Calculated properties

| formula | case | theory | remark | shortest H_ads–O_surf bond distance [angstrom] |
|---|---|---|---|---|
| H adsorbed on the clean m-ZrO₂(001) surface | θ = 0.93 nm⁻² | r2SCAN+rVV10 | the surface is metastable, as it has a lower form | 0.97 |